First-principles data

RhNiP (#129) by DFT-PBEsol → density of states N(E) averaged over approximately E_F ± 0.2 eV 0.135 states/eV per atom, polarization-averaged intraband plasma energy 3.230 eV, ab-plane unscreened plasma frequency 3.345 eV, intraband plasma frequency ω_p (E ∥ c) 2.987 eV, orientation-averaged ρλ product 30.14 10⁻¹⁶ Ω m², (ρλ)_ab 27.66 10⁻¹⁶ Ω m²
GaB2Sb3 (#156) by DFT (LDA) → density of states N(E) averaged over approximately E_F ± 0.2 eV 0.093 states/eV per atom
AgIBr6 (#225) by SCAN → density of states N(E) averaged over approximately E_F ± 0.2 eV 0.167 states/eV per atom
In3GaNAs3 (Amm2) by DFT-HSE06 → density of states N(E) averaged over approximately E_F ± 0.2 eV 0.123 states/eV per atom
V3Cu (#223) by BEEF-vdW → density of states N(E) averaged over approximately E_F ± 0.2 eV 1.599 states/eV per atom, spin polarization P close to the Fermi level 17.52 %, maximum spin magnetic moment on a single atom 0.244 μB
ZnZr2Ti (#123) by DFT (LDA) (remark: doubtful: it relaxed to a cell whose proportions differ from the given one's by over 8%) → density of states N(E) averaged over approximately E_F ± 0.2 eV 1.007 states/eV per atom, average electron speed at the Fermi level 2.851 10⁵ m/s
CuAl4Si (#166), in the PtAl4Si lattice by DFT-PBEsol → density of states N(E) averaged over approximately E_F ± 0.2 eV 0.320 states/eV per atom
NbAlC (#129) by DFT-HSE06 → density of states N(E) averaged over approximately E_F ± 0.2 eV 0.379 states/eV per atom
HgSn4S5 (R-3m), on the lattice of PbSn4S5 by DFT-PBEsol → density of states N(E) averaged over approximately E_F ± 0.2 eV 0.079 states/eV per atom
NiTe (#160), in the PdTe lattice by HSEsol → density of states N(E) averaged over approximately E_F ± 0.2 eV 0.343 states/eV per atom
YPt2Al (#166) by MS-B86bl → density of states N(E) averaged over approximately E_F ± 0.2 eV 0.478 states/eV per atom, average electron speed at the Fermi level 6.381 10⁵ m/s
TaMo8 (#139), at a pressure of 4.5 GPa by M11-L → density of states N(E) averaged over approximately E_F ± 0.2 eV 0.449 states/eV per atom
Si2CGe (#156), +0.8% (0001) biaxial strain by HSEsol+SOC → density of states N(E) averaged over approximately E_F ± 0.2 eV 0.137 states/eV per atom
TiV2Si6 (C222), on the lattice of TiNb2Si6 by r²SCAN+SOC → density of states N(E) averaged over approximately E_F ± 0.2 eV 0.346 states/eV per atom
ZnCu3O4 (#25) by DFT (LDA) → density of states N(E) averaged over approximately E_F ± 0.2 eV 0.485 states/eV per atom, maximum spin magnetic moment on a single atom 0.000 μB
ordered Sn0.25Si0.25Ge0.5 (#160), at a pressure of 0.5 GPa by TM → density of states N(E) averaged over approximately E_F ± 0.2 eV 0.066 states/eV per atom